rev-vdW-DF2 gives BN (P-6m2) an energy relative to the P63/mmc structure of -2.47 meV/atom.